First-principles data

r²SCAN+rVV10 gives the band of the wag of NH2 bonded to Hf and Si (the lower in wavenumber of 2 such; one mode per cell) at the reacting site after the step N-H* + HfCl4 → N-HfCl3* + HCl on α-cristobalite SiO2(101) with 4.9 NH2 per nm² (1.6 nm² cell) (remark: not checked against measurements; one of several forms of this termination; the product may have lower forms) an out-of-plane IR intensity per cell of 11 km/mol. r²SCAN+rVV10 predicts that the band of the Si-H stretch of SiH bonded to Si (one mode per cell) at the reacting site after the step SiH3* → SiH* + H2(g) (at two bonded surface atoms (Si-SiH3 and Si-H)) on otherwise hydrogen-covered silicon (110) face (1.3 nm² supercell) (remark: not checked against measurements; this method's intensities are noisy on Si and Ge, and weak ones by twofold or more; the product may have lower forms) has an out-of-plane IR intensity per cell of 4.8 km/mol.